Within r2SCAN meta-GGA, a neutral C vacancy (next to 3 Ta and 3 V) in Ta4VCrC4 (space group R-3m) (40-atom cell) is found to have a mean outward relaxation of the nearest neighbours around the defect of 0.049 Å and a largest host-atom relaxation distance of 0.101 Å.
Within r2SCAN meta-GGA, intermetallic Ta3W2Mo (space group P2/m) is found to have a lattice parameter a of 2.822 Å, a lattice constant b of 4.561 Å, a lattice parameter c of 7.824 Å, a density of 16.59 g/cm^3, an average distance from each atom to its closest neighbor of 2.716 Å and a β angle of the conventional unit cell of 90.84 °.
intermetallic Mg3Lu4Co2 (space group P2/m) was studied in PET-OMat-S (machine-learned potential), where its θ_D from the mean sound velocity equals 218.2 K.
Within DFT (PBEsol), substitutional strontium on the niobium site (SrNb) in A15 Nb3Ir (1 in 24) is found to have a near-Fermi-level density of states (DOS, window half-width ≈ 0.4 eV) of 0.760 states/eV per atom.
Within MGGAC, scandium ruthenium phosphide (Sc6RuP2) (space group P-62m) is found to have a near-Fermi-level density of states (DOS, window half-width ≈ 0.2 eV) of 1.105 states/eV per atom.
calcium iridium germanide (Ca3Ir2Ge4) (space group C2/m) was studied in r²SCAN+SOC, where its near-Fermi-level density of states (DOS, window half-width ≈ 0.2 eV) equals 0.410 states/eV per atom.
intermetallic Ru4Rh (space group P-3m1) was studied in DFT (PBEsol), where its near-Fermi-level density of states (DOS, window half-width ≈ 0.4 eV) equals 0.904 states/eV per atom.
Within HSEsol, the (010) surface of cadmium mercury sulfide (CdHg4S5) (space group Cm) (8.3 Å film) is found to have a calculated band gap of 1.6 eV.
Within HSE06 hybrid DFT, substitutional bromine on the tellurium site (BrTe) (5-fold site) in Sc4Te4Se (space group C2/m) (1 in 12) is found to have a near-Fermi-level density of states (DOS, window half-width ≈ 0.4 eV) of 0.354 states/eV per atom.
The (11-20) surface of yttrium iridium oxide (YIr2O6) (space group P-31m) (10.4 Å film) was studied in MACE-MPA-0 (machine-learned potential) (remark: not the ground state), where its γ_surf equals 1.3 J m⁻².
Within HSE12, the (010) surface of BiIn3Se6 (space group P21/m) (6.2 Å film) is found to have a calculated minimum direct energy gap of 1.600 eV.
Neutral antisite zirconium on the tin sublattice (ZrSn) in intermetallic Zr6RhSn (space group Pm-3) (32-atom cell, from the pure elements) was studied in r2SCAN meta-GGA, where its ΔE_f equals 2.1 eV.
Within PBEsol+DMFT, Fe substituting for V in MoVSe3Te (space group P3m1) (1 in 4) is found to have a maximum long-time d-shell magnetic moment in the paramagnetic phase of 0.317 μ_B and a largest unscreened (instantaneous) d-shell local moment of 1.855 μ_B.
Within MACE-MPA-0 (machine-learned potential), iron arsenide (FeAs4) (space group C2/m) is found to have a formation energy from the elements of -0.1 eV atom⁻¹.
intermetallic Sc2AuGa3 (space group P3m1) was studied in r2SCAN meta-GGA, where its volume per atom equals 18 Å³/atom.
lithium silver aluminum selenide (LiAgAl2Se4) (space group I-4) was studied in PET-OMAD-S (machine-learned potential), where its stiffness matrix element C44 equals 23.69 GPa, its ν (Hill average) equals 0.335, its v_L (polycrystal) equals 4.052 km/s, its aggregate shear-wave velocity V_S equals 2.020 km/s and its θ_D from the mean sound velocity equals 235.8 K.
Within DFT (PBEsol), Cu4BeZnGe2Se6Te2 (space group Pm) is found to have a formation energy from the elements of -0.3 eV atom⁻¹.
BiSb11Te12 (space group Pm) (close pair) was studied in HSE06+D3(BJ) (remark: doubtful: the k-points may have missed a band edge, or a crossing of bands), where its calculated highest occupied to lowest unoccupied eigenvalue gap equals 0.056 eV.
intermetallic CoAgAl2 (space group P-3m1) was studied in HSE06 hybrid DFT (remark: doubtful: it includes the strain energy of another functional's geometry), where its formation energy from the elements equals -0.2 eV atom⁻¹.
Within HSE06 hybrid DFT, the (101) surface of Hf4SiP (space group P4/mcc) (6.0 Å film) is found to have a near-Fermi-level density of states (DOS, window half-width ≈ 0.2 eV) of 0.445 states/eV per atom.
Pb6S2TeSe3 (space group Cm) was studied in r2SCAN meta-GGA, where its volume per atom equals 29 Å³/atom.
Substitutional lanthanum on the calcium site (LaCa) in calcium copper oxide (CaCu2O3) (space group Pmmn) (1 in 8) was studied in HSE06 hybrid DFT (remark: doubtful: it includes the strain energy of another functional's geometry), where its substitutional energy equals -1.7 eV.
Within HSE06 hybrid DFT, neutral antisite calcium on the rhodium sublattice (CaRh) in intermetallic Ca2RhPdSn4 (space group Amm2) (32-atom cell, from the pure elements) (remark: doubtful: it includes the strain energy of another functional's geometry) is found to have a ΔE_f of 2.7 eV.
Within HSE06 hybrid DFT, the (010) surface of CsGeTaS5 (space group P-1) (13.2 Å film) is found to have a conduction band minimum below the vacuum level of 3.6 eV.